DFT results

Q: What does r2SCAN+rVV10 give for a neutral V_{Ga} center in Ga2Ag2TeSe3 (space group No. 5)?
A: The change of the net moment by a vacancy is 0.00 μB.

Task: estimate the r2SCAN+U result for a neutral V_{O} center in Ti3ZrO8 (space group No. 65).
Answer: change of the net moment by a vacancy 2 μB

Task: estimate the r2SCANh result for a neutral V_{Se} center in RhAsSe (space group No. 198).
Answer: change of the net moment by a vacancy 0.00 μB

Q: What does r²SCAN give for a neutral V_{N} center in Zr4MgN5 (space group No. 87)?
A: The change of the net moment by a vacancy is 0.00 μB.

Q: What does r2SCAN+rVV10 give for a neutral V_{Zn} center in ZnMgO2 (space group No. 122)?
A: The change of the net moment by a vacancy is 2 μB.

Q: What does r²SCAN give for a neutral V_{Mg} center in Pt6ZrMg (space group No. 123)?
A: The change of the net moment by a vacancy is 0.00 μB.

Task: estimate the r²SCAN result for a neutral V_{Pb} center in Pb2TeO5 (space group No. 15).
Answer: change of the net moment by a vacancy 0.00 μB

Q: What does r²SCAN give for a neutral As vacancy in RhAsS (space group P213)?
A: The change of the net moment by a vacancy is 0.96 μB.

Task: estimate the r²SCAN result for a neutral V_{N} center in Ti3B3N (space group No. 63).
Answer: change of the net moment by a vacancy 0.00 μB

Task: estimate the r²SCAN result for a neutral V_{C} center in Nb2HfC3 (space group No. 164).
Answer: change of the net moment by a vacancy 0.00 μB

Task: estimate the LDA result for a neutral Sr vacancy in SrAu2 (space group Imma).
Answer: change of the net moment by a vacancy 0.00 μB

Q: What does r2SCAN+rVV10 give for a neutral Sc vacancy in Sc3SbTe2 (space group R-3m)?
A: The change of the net moment by a vacancy is 0.00 μB.

Task: estimate the r2SCAN+rVV10 result for a neutral As vacancy in RuAsTe (space group P21/c).
Answer: change of the net moment by a vacancy 1 μB

Q: What does r²SCAN give for a neutral V_{Pt} center in PtLi2 (space group No. 191)?
A: The change of the net moment by a vacancy is 0.00 μB.

Q: What does r²SCAN give for a neutral V_{Zn} center in ZnAuLu2 (space group No. 225)?
A: The change of the net moment by a vacancy is 0.00 μB.

Q: What does r²SCAN give for a neutral V_{Ag} center in Ag2SiS3 (space group No. 36)?
A: The change of the net moment by a vacancy is 0.00 μB.